Relaxed structures from a DFT study of the reaction OH* + H2S → SH* + H2O (surface group's replacement) on hydroxylated bixbyite In2O3(111), with 3.4 bridging OH per nm²

They can include metastable forms and reference structures, such as a clean host or a free molecule. Learned potentials proposed many of the starting structures, and made any amorphous part.

A slab (H14In48O78S), relaxed in r2SCAN+rVV10 with the first 49 atoms held:
141
Lattice="14.3236 0 0 -7.1618 12.4046 0 0 0 25" pbc="T T F"
H 4.276 0.312 6.001
H 11.913 3.546 6
H 5.291 8.563 6
H 0.086 6.326 6.257
H -1.729 9.163 6.256
H 1.632 9.319 6.257
O 4.125 0.157 6.938
O 12.12 3.493 6.937
O 5.232 8.755 6.94
O -0.043 6.332 7.211
O 1.694 9.202 7.211
O -1.659 9.272 7.21
O 3.449 5.996 7.622
O -3.697 6.417 7.621
O 0.241 12.394 7.621
O 8.838 3.029 7.812
O 5.363 3.233 7.812
O 7.277 6.14 7.812
O 10.528 0.131 7.859
O 2.008 3.218 7.858
O 8.942 9.053 7.859
In -1.904 5.331 8.169
In 3.492 8.091 8.17
In -1.595 11.385 8.169
In 3.666 1.933 8.328
In 7.031 1.986 8.265
In 10.812 2.209 8.328
In 9.084 5.096 8.264
In 5.364 5.319 8.264
In 7 8.26 8.328
In -0.003 8.269 8.389
In 1.7 5.216 8.525
In -3.497 8.32 8.525
In 1.79 11.269 8.525
In 0.347 2.245 8.673
In -5.394 10.978 8.673
In 5.04 11.583 8.672
O 1.87 0.644 8.817
O 12.826 1.298 8.816
O 6.782 10.46 8.818
O -0.257 4.351 9.133
O 3.517 10.007 9.134
O -3.268 10.448 9.133
O 5.279 0.783 9.196
O 11.002 4.181 9.196
O 5.197 7.437 9.195
O -1.653 7.294 9.305
O 1.667 7.327 9.305
O -0.021 10.185 9.306
O 7.312 2.246 10.328
O 5.446 4.947 10.329
O 8.718 5.213 10.328
O 10.551 1.843 10.524
O 3.48 2.341 10.524
O 7.445 8.218 10.527
O 1.943 4.88 10.689
O -3.906 8.28 10.69
O 1.956 11.644 10.689
O 0.291 2.02 10.847
O -5.558 11.14 10.845
O 5.257 11.646 10.849
In 2.056 0.872 11.171
In 5.415 1.282 11.206
In 12.536 1.346 11.169
In 10.503 4.051 11.206
In 5.561 7.074 11.207
In 6.887 10.188 11.166
In 0 4.136 11.314
In -3.581 10.333 11.315
In 3.568 10.337 11.312
In 7.16 4.135 11.365
In 1.784 6.92 11.449
In 8.76 1.2 11.461
In 3.819 4.214 11.461
In 8.902 6.989 11.463
In -2.058 7.393 11.457
In 0.263 10.491 11.454
O -0.292 6.25 11.775
O 1.882 9.021 11.768
O -1.602 9.531 11.779
O -1.934 3.388 11.946
O -3.265 12.383 11.948
O 5.186 9.042 11.951
O 6.875 0.047 12.133
O 10.841 5.933 12.132
O 3.762 6.428 12.137
O 5.601 3.04 12.377
O 8.887 3.328 12.372
O 6.993 6.034 12.373
O 12.65 0.943 13.309
O 1.65 0.978 13.315
O 7.19 10.49 13.303
O 9.136 0.84 13.46
O 0.267 3.945 13.49
O 3.323 4.064 13.459
O 9.021 7.489 13.463
O -3.88 10.198 13.49
O 3.575 10.651 13.497
O 1.493 6.972 13.806
O -1.859 7.622 13.807
O 0.375 10.208 13.825
In 2.099 9.067 13.937
In -0.349 6.027 13.955
In -1.768 9.688 13.96
In -1.694 3.052 14.11
In 5.365 9.441 14.103
In -3.674 12.341 14.112
In -0.002 0.001 14.223
In 7.333 0.006 14.328
In 3.499 6.036 14.326
In 10.65 6.349 14.329
In 8.965 2.958 14.445
In 7.28 6.291 14.446
In 10.841 0.176 14.464
In 1.893 2.926 14.466
In 5.238 3.159 14.451
In 8.748 9.299 14.464
O -2.009 5.054 14.772
O 3.787 8.135 14.795
O -1.782 11.615 14.77
O 7.059 2.119 14.894
O 8.955 5.052 14.886
O 5.468 5.232 14.888
O 3.68 1.836 15.04
O 10.888 2.27 15.037
O 6.899 8.303 15.027
O 0.029 1.943 15.403
O -5.496 11.404 15.402
O 5.456 11.467 15.366
O 2.181 4.779 15.695
O -4.114 8.127 15.694
O 1.924 11.969 15.77
H 5.364 11.191 16.295
H -0.115 1.936 16.356
H -5.443 11.508 16.359
H 3.887 8.839 16.532
H 9.001 0.056 16.595
H 2.347 4.757 16.641
H -4.22 7.995 16.64
H 2.939 10.477 17.007
S 3.875 9.7 17.604

A slab (H14In48O78S), relaxed in r2SCAN+rVV10 with the first 49 atoms held:
141
Lattice="14.3236 0 0 -7.1618 12.4046 0 0 0 25" pbc="T T F"
H 4.276 0.312 6.001
H 11.913 3.546 6
H 5.291 8.563 6
H 0.086 6.326 6.257
H -1.729 9.163 6.256
H 1.632 9.319 6.257
O 4.125 0.157 6.938
O 12.12 3.493 6.937
O 5.232 8.755 6.94
O -0.043 6.332 7.211
O 1.694 9.202 7.211
O -1.659 9.272 7.21
O 3.449 5.996 7.622
O -3.697 6.417 7.621
O 0.241 12.394 7.621
O 8.838 3.029 7.812
O 5.363 3.233 7.812
O 7.277 6.14 7.812
O 10.528 0.131 7.859
O 2.008 3.218 7.858
O 8.942 9.053 7.859
In -1.904 5.331 8.169
In 3.492 8.091 8.17
In -1.595 11.385 8.169
In 3.666 1.933 8.328
In 7.031 1.986 8.265
In 10.812 2.209 8.328
In 9.084 5.096 8.264
In 5.364 5.319 8.264
In 7 8.26 8.328
In -0.003 8.269 8.389
In 1.7 5.216 8.525
In -3.497 8.32 8.525
In 1.79 11.269 8.525
In 0.347 2.245 8.673
In -5.394 10.978 8.673
In 5.04 11.583 8.672
O 1.87 0.644 8.817
O 12.826 1.298 8.816
O 6.782 10.46 8.818
O -0.257 4.351 9.133
O 3.517 10.007 9.134
O -3.268 10.448 9.133
O 5.279 0.783 9.196
O 11.002 4.181 9.196
O 5.197 7.437 9.195
O -1.653 7.294 9.305
O 1.667 7.327 9.305
O -0.021 10.185 9.306
O 7.311 2.253 10.325
O 5.442 4.946 10.328
O 8.71 5.21 10.323
O 10.552 1.842 10.524
O 3.478 2.342 10.525
O 7.444 8.217 10.523
O 1.94 4.881 10.688
O -3.905 8.284 10.693
O 1.962 11.644 10.689
O 0.29 2.019 10.848
O 5.263 11.647 10.849
O -5.555 11.134 10.852
In 2.055 0.869 11.167
In 5.412 1.283 11.204
In 12.535 1.344 11.17
In 10.5 4.044 11.202
In 5.556 7.073 11.205
In 6.888 10.184 11.168
In -0.001 4.136 11.311
In -3.571 10.33 11.329
In 3.574 10.338 11.313
In 7.154 4.135 11.365
In 8.9 6.987 11.45
In 8.758 1.201 11.453
In 3.815 4.216 11.462
In 1.782 6.926 11.451
In -2.061 7.399 11.462
In 0.265 10.492 11.459
O -0.292 6.249 11.764
O 1.891 9.025 11.772
O -1.599 9.538 11.797
O -3.269 12.383 11.946
O -1.935 3.385 11.952
O 5.192 9.039 11.95
O 6.885 0.06 12.116
O 10.831 5.923 12.118
O 3.757 6.429 12.133
O 5.595 3.04 12.378
O 8.884 3.334 12.373
O 6.986 6.033 12.373
O 12.647 0.939 13.316
O 1.651 0.982 13.314
O 7.184 10.482 13.313
O 9.015 7.492 13.448
O 9.139 0.857 13.455
O 0.263 3.949 13.491
O 3.322 4.078 13.462
O -3.861 10.196 13.527
O 3.607 10.666 13.494
O 1.477 6.983 13.814
O -1.896 7.603 13.767
O 0.385 10.224 13.811
In -0.363 6.032 13.937
In 2.111 9.087 13.946
In -1.742 9.689 14.007
In -1.693 3.052 14.114
In 5.362 9.414 14.112
In -3.668 12.359 14.108
In -7.161 12.403 14.212
In 7.336 0.034 14.31
In 3.492 6.055 14.326
In 10.639 6.334 14.302
In 8.967 2.963 14.444
In 7.273 6.29 14.441
In 10.833 0.178 14.464
In 1.891 2.94 14.466
In 5.233 3.17 14.451
In 8.754 9.294 14.461
O -1.766 11.684 14.734
O -2.009 5.054 14.788
O 3.783 8.142 14.776
O 7.061 2.144 14.894
O 8.951 5.056 14.891
O 5.462 5.241 14.894
O 10.89 2.27 15.047
O 6.913 8.301 15.047
O 3.668 1.854 15.052
O 0.024 1.943 15.404
O -5.505 11.406 15.408
O 5.463 11.46 15.404
O 2.174 4.788 15.71
O 1.924 11.928 15.725
O -4.185 8.045 15.771
H -0.115 1.952 16.357
H 5.525 11.333 16.357
H -5.434 11.52 16.361
H 2.427 4.715 16.635
H 9.724 7.733 16.583
H 1.869 12.271 16.622
H -1.506 7.884 16.747
S -1.686 9.215 16.749
H -0.372 9.47 16.927

A slab (H14In48O78S), relaxed in r2SCAN+rVV10 with the first 49 atoms held:
141
Lattice="14.3236 0 0 -7.1618 12.4046 0 0 0 25" pbc="T T F"
H 4.276 0.312 6.001
H 11.913 3.546 6
H 5.291 8.563 6
H 0.086 6.326 6.257
H -1.729 9.163 6.256
H 1.632 9.319 6.257
O 4.125 0.157 6.938
O 12.12 3.493 6.937
O 5.232 8.755 6.94
O -0.043 6.332 7.211
O 1.694 9.202 7.211
O -1.659 9.272 7.21
O 3.449 5.996 7.622
O -3.697 6.417 7.621
O 0.241 12.394 7.621
O 8.838 3.029 7.812
O 5.363 3.233 7.812
O 7.277 6.14 7.812
O 10.528 0.131 7.859
O 2.008 3.218 7.858
O 8.942 9.053 7.859
In -1.904 5.331 8.169
In 3.492 8.091 8.17
In -1.595 11.385 8.169
In 3.666 1.933 8.328
In 7.031 1.986 8.265
In 10.812 2.209 8.328
In 9.084 5.096 8.264
In 5.364 5.319 8.264
In 7 8.26 8.328
In -0.003 8.269 8.389
In 1.7 5.216 8.525
In -3.497 8.32 8.525
In 1.79 11.269 8.525
In 0.347 2.245 8.673
In -5.394 10.978 8.673
In 5.04 11.583 8.672
O 1.87 0.644 8.817
O 12.826 1.298 8.816
O 6.782 10.46 8.818
O -0.257 4.351 9.133
O 3.517 10.007 9.134
O -3.268 10.448 9.133
O 5.279 0.783 9.196
O 11.002 4.181 9.196
O 5.197 7.437 9.195
O -1.653 7.294 9.305
O 1.667 7.327 9.305
O -0.021 10.185 9.306
O 7.312 2.246 10.328
O 5.447 4.946 10.328
O 8.719 5.213 10.328
O 10.552 1.843 10.524
O 3.48 2.342 10.526
O 7.446 8.219 10.527
O 1.942 4.879 10.688
O -3.906 8.28 10.691
O 1.957 11.646 10.689
O 0.292 2.02 10.847
O -5.559 11.139 10.847
O 5.258 11.647 10.849
In 2.056 0.872 11.171
In 5.414 1.283 11.206
In 12.538 1.346 11.167
In 10.503 4.051 11.205
In 5.561 7.075 11.208
In 6.886 10.187 11.171
In 0 4.137 11.313
In -3.58 10.332 11.314
In 3.569 10.337 11.314
In 7.159 4.136 11.365
In 8.76 1.2 11.459
In 3.819 4.216 11.463
In 1.783 6.92 11.45
In 8.901 6.989 11.462
In -2.058 7.392 11.456
In 0.264 10.49 11.452
O -0.295 6.248 11.773
O 1.88 9.022 11.765
O -1.602 9.531 11.78
O -1.934 3.387 11.947
O -3.265 12.383 11.947
O 5.188 9.043 11.952
O 6.874 0.046 12.131
O 10.841 5.932 12.133
O 3.762 6.426 12.132
O 5.603 3.039 12.378
O 8.887 3.329 12.372
O 6.993 6.035 12.374
O 12.653 0.943 13.309
O 1.651 0.978 13.314
O 7.186 10.487 13.31
O 9.131 0.843 13.462
O 0.267 3.943 13.489
O 3.328 4.069 13.463
O 9.023 7.488 13.463
O -3.879 10.199 13.492
O 3.576 10.658 13.494
O 1.49 6.968 13.799
O -1.86 7.623 13.808
O 0.378 10.21 13.827
In 2.101 9.062 13.936
In -0.35 6.026 13.954
In -1.767 9.688 13.96
In -1.693 3.053 14.111
In 5.358 9.426 14.115
In -3.675 12.341 14.111
In -7.162 12.403 14.223
In 7.329 0.005 14.319
In 3.503 6.048 14.33
In 10.651 6.349 14.328
In 10.847 0.18 14.448
In 8.963 2.959 14.444
In 7.281 6.291 14.447
In 1.895 2.929 14.465
In 5.237 3.162 14.452
In 8.748 9.299 14.463
O -2.009 5.053 14.773
O 3.782 8.14 14.772
O -1.782 11.615 14.772
O 7.059 2.117 14.898
O 8.957 5.052 14.889
O 5.472 5.232 14.889
O 3.68 1.836 15.04
O 10.888 2.269 15.037
O 6.907 8.301 15.034
O 0.031 1.942 15.403
O -5.494 11.406 15.404
O 5.454 11.463 15.372
O 2.18 4.781 15.695
O -4.112 8.127 15.697
O 1.934 11.964 15.778
H 5.37 11.22 16.308
H -0.109 1.942 16.356
H -5.434 11.515 16.359
H 9.009 0.097 16.573
H 2.353 4.753 16.64
H -4.232 7.985 16.64
H 2.888 10.539 16.836
S 3.737 9.828 17.635
H 3.507 10.661 18.667

A slab (H14In48O78S), relaxed in r2SCAN+rVV10 with the first 49 atoms held:
141
Lattice="14.3236 0 0 -7.1618 12.4046 0 0 0 25" pbc="T T F"
H 4.276 0.312 6.001
H 11.913 3.546 6
H 5.291 8.563 6
H 0.086 6.326 6.257
H -1.729 9.163 6.256
H 1.632 9.319 6.257
O 4.125 0.157 6.938
O 12.12 3.493 6.937
O 5.232 8.755 6.94
O -0.043 6.332 7.211
O 1.694 9.202 7.21
O -1.659 9.272 7.21
O 3.449 5.996 7.622
O -3.696 6.416 7.621
O 0.241 12.394 7.621
O 8.838 3.029 7.812
O 5.363 3.233 7.812
O 7.277 6.14 7.812
O 10.528 0.13 7.859
O 2.008 3.218 7.858
O 8.942 9.052 7.859
In -1.904 5.331 8.169
In 3.492 8.091 8.17
In -1.595 11.385 8.169
In 3.666 1.933 8.328
In 7.031 1.986 8.265
In 10.812 2.209 8.328
In 9.084 5.096 8.264
In 5.364 5.319 8.264
In 7 8.26 8.328
In -0.003 8.269 8.389
In 1.7 5.216 8.525
In -3.497 8.32 8.525
In 1.79 11.269 8.525
In 0.347 2.245 8.673
In -5.394 10.978 8.673
In 5.04 11.583 8.672
O 1.87 0.644 8.817
O 12.826 1.298 8.816
O 6.782 10.46 8.818
O -0.257 4.351 9.133
O 3.517 10.007 9.134
O -3.268 10.448 9.133
O 5.279 0.783 9.196
O 11.002 4.181 9.196
O 5.198 7.437 9.195
O -1.653 7.294 9.305
O 1.667 7.327 9.305
O -0.021 10.185 9.306
O 7.332 2.248 10.325
O 5.464 4.935 10.322
O 8.73 5.189 10.34
O 10.547 1.832 10.548
O 3.474 2.359 10.519
O 7.455 8.209 10.524
O 1.939 4.894 10.687
O -3.909 8.269 10.686
O 1.963 11.643 10.714
O 0.3 2.029 10.84
O -5.559 11.142 10.842
O 5.252 11.646 10.851
In 12.553 1.349 11.141
In 2.056 0.873 11.157
In 5.383 1.327 11.176
In 10.502 4.035 11.208
In 5.576 7.069 11.203
In 6.886 10.184 11.161
In 0.006 4.154 11.308
In -3.581 10.331 11.305
In 3.563 10.315 11.345
In 7.167 4.122 11.366
In 8.764 1.182 11.511
In 3.816 4.24 11.453
In 1.794 6.947 11.475
In 8.908 6.978 11.464
In -2.059 7.387 11.455
In 0.273 10.468 11.46
O -0.293 6.256 11.775
O 1.893 9.03 11.846
O -1.616 9.527 11.758
O -1.924 3.388 11.932
O 5.203 9.041 11.938
O -3.266 12.392 11.943
O 6.854 0.094 12.043
O 10.843 5.913 12.135
O 3.781 6.409 12.102
O 5.605 3.045 12.386
O 8.893 3.253 12.39
O 7.007 6.02 12.376
O 1.647 0.993 13.297
O 12.7 0.957 13.28
O 7.207 10.472 13.296
O 0.276 3.955 13.482
O 3.329 4.076 13.457
O 9.037 7.464 13.469
O -3.888 10.19 13.469
O 3.61 10.663 13.534
O 9.062 0.735 13.631
O 0.309 10.332 13.711
O 1.513 6.968 13.778
O -1.855 7.622 13.79
In -1.779 9.682 13.948
In -0.324 6.051 13.965
In -1.665 3.082 14.089
In 2.057 9.095 14.114
In 5.385 9.394 14.104
In -3.723 12.344 14.099
In 7.097 0.076 14.155
In -7.129 12.392 14.203
In 3.519 6.058 14.31
In -3.655 6.339 14.328
In 10.965 0.197 14.372
In 1.891 2.946 14.468
In 8.949 2.945 14.466
In 5.201 3.185 14.452
In 7.291 6.284 14.453
In 8.766 9.282 14.459
O 3.864 8.092 14.706
O -1.983 5.067 14.783
O -1.866 11.612 14.794
O 7.019 2.114 14.898
O 8.964 5.029 14.889
O 5.487 5.227 14.897
O 3.664 1.84 15.036
O 10.904 2.277 14.969
O 6.947 8.295 15.048
O 0.033 1.945 15.394
O -5.464 11.411 15.394
O 5.558 11.449 15.356
O 2.189 4.783 15.688
O -4.079 8.124 15.679
H -0.102 1.956 16.347
H 5.506 11.405 16.316
H -5.386 11.54 16.346
O 2.972 12.114 16.441
S 1.361 9.517 16.532
H 2.41 11.277 16.529
H 2.311 4.784 16.641
H -4.118 8.033 16.635
H 9.664 0.428 16.878
H 2.394 8.827 17.045

A slab (H12In48O77S), relaxed in r2SCAN+rVV10 with the first 49 atoms held:
138
Lattice="14.3236 0 0 -7.1618 12.4046 0 0 0 25" pbc="T T F"
H 4.276 0.312 6.001
H 11.913 3.546 6
H 5.291 8.563 6
H 0.086 6.326 6.257
H -1.729 9.163 6.256
H 1.632 9.319 6.257
O 4.125 0.157 6.938
O 12.12 3.493 6.937
O 5.232 8.755 6.94
O -0.043 6.332 7.211
O 1.694 9.202 7.211
O -1.659 9.272 7.21
O 3.449 5.996 7.622
O -3.697 6.417 7.621
O 0.241 12.394 7.621
O 8.838 3.029 7.812
O 5.363 3.233 7.812
O 7.277 6.14 7.812
O 10.528 0.131 7.859
O 2.008 3.218 7.858
O 8.942 9.053 7.859
In -1.904 5.331 8.169
In 3.492 8.091 8.17
In -1.595 11.385 8.169
In 3.666 1.933 8.328
In 7.031 1.986 8.265
In 10.812 2.209 8.328
In 9.084 5.096 8.264
In 5.364 5.319 8.264
In 7 8.26 8.328
In -0.003 8.269 8.389
In 1.7 5.216 8.525
In -3.497 8.32 8.525
In 1.79 11.269 8.525
In 0.347 2.245 8.673
In -5.394 10.978 8.673
In 5.04 11.583 8.672
O 1.87 0.644 8.817
O 12.826 1.298 8.816
O 6.782 10.46 8.818
O -0.257 4.351 9.133
O 3.517 10.007 9.134
O -3.268 10.448 9.133
O 5.279 0.783 9.196
O 11.002 4.181 9.196
O 5.197 7.437 9.195
O -1.653 7.294 9.305
O 1.667 7.327 9.305
O -0.021 10.185 9.306
O 7.32 2.231 10.335
O 5.451 4.945 10.326
O 8.72 5.202 10.33
O 10.547 1.839 10.534
O 3.477 2.344 10.521
O 7.448 8.213 10.526
O 1.943 4.879 10.686
O -3.906 8.276 10.689
O 1.954 11.65 10.698
O 0.29 2.019 10.846
O -5.56 11.138 10.843
O 5.262 11.647 10.846
In 2.057 0.872 11.163
In 5.414 1.283 11.204
In 12.539 1.346 11.166
In 10.502 4.042 11.207
In 5.566 7.072 11.206
In 6.888 10.183 11.168
In 0.002 4.139 11.309
In -3.58 10.331 11.31
In 3.574 10.342 11.315
In 7.16 4.126 11.363
In 1.785 6.921 11.445
In 8.763 1.194 11.5
In 3.819 4.218 11.458
In 8.904 6.981 11.461
In -2.059 7.39 11.454
In 0.261 10.496 11.46
O -0.293 6.251 11.768
O 1.882 9.027 11.762
O -1.603 9.533 11.778
O -1.929 3.387 11.943
O 5.19 9.04 11.949
O -3.268 12.385 11.943
O 6.867 0.05 12.149
O 10.843 5.925 12.131
O 3.764 6.429 12.127
O 5.591 3.044 12.368
O 8.888 3.31 12.379
O 6.997 6.028 12.372
O 12.654 0.935 13.31
O 1.647 0.986 13.306
O 7.19 10.481 13.305
O 9.114 0.81 13.523
O 0.271 3.95 13.483
O 3.322 4.079 13.459
O 9.024 7.482 13.461
O -3.888 10.195 13.479
O 3.603 10.666 13.496
O 1.492 6.975 13.792
O -1.863 7.622 13.796
O 0.371 10.206 13.839
In 2.107 9.069 13.919
In -0.344 6.035 13.95
In -1.781 9.682 13.958
In -1.682 3.069 14.104
In 5.363 9.415 14.113
In -3.69 12.344 14.104
In -7.152 12.401 14.21
In 7.267 0.024 14.344
In 3.501 6.057 14.323
In 10.655 6.346 14.327
In 5.223 3.181 14.443
In 7.284 6.288 14.445
In 10.885 0.192 14.466
In 1.894 2.936 14.464
In 8.958 2.964 14.457
In 8.751 9.294 14.458
O -1.997 5.067 14.778
O 3.778 8.147 14.774
O -1.817 11.603 14.772
O 7.037 2.15 14.869
O 8.96 5.056 14.889
O 5.464 5.249 14.885
O 3.674 1.842 15.03
O 10.899 2.3 14.998
O 6.912 8.299 15.034
O 0.025 1.944 15.395
O -5.487 11.413 15.397
O 5.505 11.44 15.39
O 2.173 4.786 15.694
O -4.103 8.136 15.69
H -0.123 1.953 16.347
H 1.995 10.693 16.346
H 5.524 11.343 16.348
H -5.411 11.535 16.349
S 1.931 12.035 16.376
H 2.35 4.753 16.638
H -4.22 8 16.634

A slab (H12In48O77S), relaxed in r2SCAN+rVV10 with the first 49 atoms held:
138
Lattice="14.3236 0 0 -7.1618 12.4046 0 0 0 25" pbc="T T F"
H 4.276 0.312 6.001
H 11.913 3.546 6
H 5.291 8.563 6
H 0.086 6.326 6.257
H -1.729 9.163 6.256
H 1.632 9.319 6.257
O 4.125 0.157 6.938
O 12.12 3.493 6.937
O 5.232 8.755 6.94
O -0.043 6.332 7.211
O 1.694 9.202 7.21
O -1.659 9.272 7.21
O 3.449 5.996 7.622
O -3.696 6.416 7.621
O 0.241 12.394 7.621
O 8.838 3.029 7.812
O 5.363 3.233 7.812
O 7.277 6.14 7.812
O 10.528 0.13 7.859
O 2.008 3.218 7.858
O 8.942 9.052 7.859
In -1.904 5.331 8.169
In 3.492 8.091 8.17
In -1.595 11.385 8.169
In 3.666 1.933 8.328
In 7.031 1.986 8.265
In 10.812 2.209 8.328
In 9.084 5.096 8.264
In 5.364 5.319 8.264
In 7 8.26 8.328
In -0.003 8.269 8.389
In 1.7 5.216 8.525
In -3.497 8.32 8.525
In 1.79 11.269 8.525
In 0.347 2.245 8.673
In -5.394 10.978 8.673
In 5.04 11.583 8.672
O 1.87 0.644 8.817
O 12.826 1.298 8.816
O 6.782 10.46 8.818
O -0.257 4.351 9.133
O 3.517 10.007 9.134
O -3.268 10.448 9.133
O 5.279 0.783 9.196
O 11.002 4.181 9.196
O 5.198 7.437 9.195
O -1.653 7.294 9.305
O 1.667 7.327 9.305
O -0.021 10.185 9.306
O 7.319 2.234 10.333
O 5.451 4.945 10.326
O 8.719 5.204 10.329
O 10.548 1.839 10.533
O 3.479 2.345 10.521
O 7.449 8.214 10.525
O 1.942 4.88 10.686
O -3.906 8.277 10.689
O 1.955 11.648 10.699
O 0.291 2.021 10.846
O -5.56 11.139 10.844
O 5.261 11.648 10.848
In 2.057 0.872 11.162
In 5.414 1.285 11.204
In 12.537 1.346 11.164
In 10.501 4.045 11.206
In 5.564 7.071 11.206
In 6.887 10.183 11.167
In 0.001 4.139 11.31
In -3.581 10.331 11.31
In 3.573 10.34 11.316
In 7.16 4.128 11.364
In 1.786 6.922 11.448
In 8.762 1.194 11.494
In 3.819 4.218 11.458
In 8.903 6.983 11.461
In -2.059 7.392 11.455
In 0.265 10.493 11.461
O -0.293 6.25 11.77
O 1.887 9.025 11.766
O -1.601 9.534 11.776
O -1.931 3.386 11.943
O 5.191 9.04 11.948
O -3.266 12.384 11.941
O 6.869 0.053 12.147
O 10.842 5.926 12.132
O 3.763 6.426 12.125
O 5.593 3.043 12.371
O 8.888 3.313 12.378
O 6.995 6.028 12.373
O 12.654 0.941 13.311
O 1.648 0.984 13.304
O 7.189 10.483 13.303
O 9.118 0.82 13.517
O 0.269 3.949 13.486
O 3.323 4.077 13.459
O 9.023 7.482 13.462
O -3.886 10.194 13.477
O 3.6 10.666 13.499
O 1.492 6.972 13.794
O -1.862 7.623 13.796
O 0.376 10.209 13.828
In 2.107 9.065 13.932
In -0.346 6.035 13.951
In -1.774 9.684 13.956
In -1.683 3.069 14.104
In 5.363 9.416 14.112
In -3.69 12.343 14.102
In -7.152 12.402 14.208
In 7.266 0.032 14.338
In 3.501 6.054 14.325
In 10.654 6.348 14.327
In 5.221 3.18 14.445
In 7.282 6.29 14.447
In 10.884 0.194 14.465
In 1.893 2.935 14.464
In 8.96 2.963 14.453
In 8.751 9.296 14.457
O -1.999 5.066 14.778
O 3.785 8.139 14.765
O -1.816 11.607 14.768
O 7.038 2.152 14.883
O 8.958 5.054 14.891
O 5.466 5.246 14.887
O 3.673 1.839 15.033
O 10.899 2.298 15.015
O 6.913 8.301 15.036
O 0.032 1.943 15.398
O -5.485 11.41 15.395
O 5.506 11.445 15.388
O 2.177 4.786 15.693
O -4.102 8.133 15.688
H 5.517 11.334 16.344
H -5.408 11.528 16.348
S 1.918 11.846 16.296
H -0.106 1.951 16.351
H 2.344 4.763 16.64
H -4.202 8.005 16.635
H 9.038 0.632 16.917

A slab (H12In48O77S), relaxed in r2SCAN+rVV10 with the first 49 atoms held:
138
Lattice="14.3236 0 0 -7.1618 12.4046 0 0 0 25" pbc="T T F"
H 4.276 0.312 6.001
H 11.913 3.546 6
H 5.291 8.563 6
H 0.086 6.326 6.257
H -1.729 9.163 6.256
H 1.632 9.319 6.257
O 4.125 0.157 6.938
O 12.12 3.493 6.937
O 5.232 8.755 6.94
O -0.043 6.332 7.211
O 1.694 9.202 7.21
O -1.659 9.272 7.21
O 3.449 5.996 7.622
O -3.696 6.416 7.621
O 0.241 12.394 7.621
O 8.838 3.029 7.812
O 5.363 3.233 7.812
O 7.277 6.14 7.812
O 10.528 0.13 7.859
O 2.008 3.218 7.858
O 8.942 9.052 7.859
In -1.904 5.331 8.169
In 3.492 8.091 8.17
In -1.595 11.385 8.169
In 3.666 1.933 8.328
In 7.031 1.986 8.265
In 10.812 2.209 8.328
In 9.084 5.096 8.264
In 5.364 5.319 8.264
In 7 8.26 8.328
In -0.003 8.269 8.389
In 1.7 5.216 8.525
In -3.497 8.32 8.525
In 1.79 11.269 8.525
In 0.347 2.245 8.673
In -5.394 10.978 8.673
In 5.04 11.583 8.672
O 1.87 0.644 8.817
O 12.826 1.298 8.816
O 6.782 10.46 8.818
O -0.257 4.351 9.133
O 3.517 10.007 9.134
O -3.268 10.448 9.133
O 5.279 0.783 9.196
O 11.002 4.181 9.196
O 5.198 7.437 9.195
O -1.653 7.294 9.305
O 1.667 7.327 9.305
O -0.021 10.185 9.306
O 7.319 2.235 10.333
O 5.451 4.945 10.326
O 8.72 5.205 10.329
O 10.548 1.839 10.533
O 3.479 2.345 10.521
O 7.449 8.215 10.525
O 1.942 4.88 10.687
O -3.906 8.277 10.689
O 1.956 11.648 10.699
O 0.291 2.021 10.846
O -5.56 11.139 10.844
O 5.261 11.648 10.848
In 2.057 0.872 11.162
In 5.413 1.285 11.204
In 12.537 1.346 11.164
In 10.502 4.045 11.206
In 5.565 7.072 11.206
In 6.887 10.183 11.167
In 0.002 4.139 11.309
In -3.581 10.331 11.311
In 3.574 10.34 11.316
In 7.16 4.128 11.364
In 1.786 6.922 11.448
In 8.762 1.195 11.494
In 3.819 4.218 11.458
In 8.903 6.983 11.461
In -2.058 7.392 11.455
In 0.266 10.493 11.461
O -0.293 6.25 11.77
O 1.887 9.025 11.766
O -1.601 9.533 11.776
O -1.93 3.387 11.943
O 5.191 9.04 11.948
O -3.266 12.384 11.941
O 6.869 0.053 12.146
O 10.842 5.926 12.132
O 3.763 6.426 12.126
O 5.593 3.044 12.371
O 8.888 3.314 12.377
O 6.995 6.028 12.374
O 12.654 0.941 13.311
O 1.648 0.984 13.303
O 7.189 10.482 13.304
O 9.118 0.822 13.518
O 0.269 3.949 13.486
O 3.323 4.076 13.46
O 9.024 7.482 13.462
O -3.886 10.193 13.477
O 3.6 10.665 13.5
O 1.493 6.971 13.794
O -1.862 7.623 13.797
O 0.376 10.208 13.827
In 2.108 9.064 13.932
In -0.346 6.035 13.951
In -1.773 9.684 13.956
In -1.683 3.069 14.103
In 5.363 9.416 14.113
In -3.69 12.343 14.102
In -7.152 12.402 14.208
In 7.266 0.033 14.337
In 3.502 6.054 14.325
In 10.654 6.348 14.327
In 5.221 3.179 14.445
In 7.283 6.289 14.447
In 10.884 0.195 14.466
In 1.893 2.935 14.464
In 8.96 2.963 14.453
In 8.751 9.295 14.457
O -1.999 5.066 14.778
O 3.785 8.138 14.766
O -1.815 11.607 14.767
O 7.039 2.152 14.884
O 8.959 5.054 14.893
O 5.466 5.245 14.888
O 3.673 1.839 15.033
O 10.9 2.299 15.014
O 6.914 8.301 15.036
O 0.032 1.943 15.398
O -5.484 11.41 15.395
O 5.508 11.445 15.388
O 2.176 4.786 15.693
O -4.101 8.134 15.688
H 5.519 11.333 16.344
H -5.407 11.528 16.348
S 1.916 11.832 16.288
H -0.106 1.951 16.351
H 2.345 4.761 16.639
H -4.205 8.005 16.635
H 9.03 0.612 16.921
